First-principles data

[DFT-HSE06] MgY3Pd2CuAl2 in Amm2, (110) slab, 3.8 Å slab: workfunction = 2.81 eV
[HISS] Ti2Ru in Cmcm, (010) slab, 13.2 Å slab: D(E) averaged from about 0.2 eV below to about 0.2 eV above E_F = 0.738 states/eV per atom
[DFT (LDA)] Sc2Pd3Au4 in C2/m: formation energy per atom = -0.72 eV per atom
[HSE12s] Ba2Sr8Mg in C2/m, (100) slab, 8.3 Å slab: calculated E_g = 0.00 eV
[DFT-PBEsol] Pt2Te3 in R-3m, S dopant on a Te site (site 1 of 3), with 4.17% sulfur: D(E) averaged from about 0.4 eV below to about 0.4 eV above E_F = 0.329 states/eV per atom
[DFT-PBEsol] ScZr2Fe in Pnma: D(E) averaged from about 0.4 eV below to about 0.4 eV above E_F = 1.097 states/eV per atom, shear modulus (VRH average) = 26.88 GPa, E_Hill = 74.09 GPa, Poisson's ratio (Voigt–Reuss–Hill average) = 0.378
[DFT (LDA)] TiTaC in P3m1, neutral antisite Ti on the Ta sublattice, supercell size: 27 atoms: D(E) averaged from about 0.4 eV below to about 0.4 eV above E_F = 0.784 states/eV per atom
[DFT-HSE06] La2Zr2GeO9 in C2/m, neutral antisite Zr on the La sublattice (14-fold site), supercell size: 28 atoms: calculated maximum bandgap in the neighbourhood of the Fermi energy = 4.576 eV, calculated energy gap between occupied and unoccupied states = 0.000 eV
[DFT-PBEsol] RuRh2Pt6 in C2/m, (001) surface, 7.8 Å film: workfunction = 4.78 eV
[r²SCAN+SOC] La4PtSeS2 in P2/m: D(E) averaged from about 0.4 eV below to about 0.4 eV above E_F = 0.641 states/eV per atom
[DFT-r2SCAN] NaTlO in Pmmn, Mn dopant on a Tl site, 1 out of 8 (remark: doubtful: the moment doesn't fit the electron count, so bands are partly filled on this k-mesh): total magnetization of the cell = 5.036 μB, max. atomic spin moment m_s = 3.895 μB
[r²SCAN+D3(BJ)] InGaSTe in P-6m2, Sb substituting for Te, 1 in 8: substitutional energy = 1.12 eV
[HISS] Y2Cu4AlGe3 in P-4m2: D(E) averaged from about 0.4 eV below to about 0.4 eV above E_F = 0.249 states/eV per atom
[PBEsol+DMFT] Ta3NbCo12 in P-6m2, neutral Ta vacancy (site 2 of 2), supercell size: 48 atoms: largest long-lived d-shell local moment in the paramagnetic state = 0.431 μB
[HSE12s] hexagonal magnesium diboride, Ti dopant on a Mg site, 1 out of 8: D(E) averaged from about 0.4 eV below to about 0.4 eV above E_F = 0.180 states/eV per atom
[DFT-HSE06] In3Ga2As2Sb3 in C2, Ge substituting for As (next to 4 In), 1 in 6: substitutional energy = 1.32 eV
[DFT-PBEsol] NiAg5Cu6Sn4 in Pm, neutral Sn vacancy (next to 8 Ag and 4 Cu), 32-atom cell, from the pure elements: ΔE_f = 1.16 eV
[HSE06+D3(BJ)] Hf2Sn3S10 in P-3m1, neutral Hf vacancy, supercell size: 45 atoms: calculated maximum bandgap in the neighbourhood of the Fermi energy = 1.688 eV, calculated energy gap between occupied and unoccupied states = 1.688 eV
[DFT-HSE06] BaCoSe2O8 in R-3, neutral F at an interstitial site, supercell size: 36 atoms (remark: doubtful): calculated maximum bandgap in the neighbourhood of the Fermi energy = 1.127 eV
[HISS] La2Ru2Ir2AsP3 in C2: average volume per atom = 17.9 Å³ per atom
[PET-OMat-S (machine-learned potential)] Hf2MoRu in P4/mmm, Mn dopant on a Ru site, 1 out of 8: substitutional energy = 1.37 eV
[HISS] palladium phosphide sulfide in Pbcn, ultrathin sheet, 1L: CBM depth below vacuum = 4.05 eV
[DFT-HSE06] MgHgZn2Se3S in Cm: Debye temperature (elastic) = 233.4 K
[DFT-PBEsol] KAuCdSe2 in P-1, Ba dopant on a K site, 1 out of 6: lattice constant a = 5.298 Å, lattice parameter b = 7.298 Å, c = 7.457 Å, average nearest-neighbor distance at the 6-coordinate dopant site = 3.276 Å, volume change per atom = -1.559 %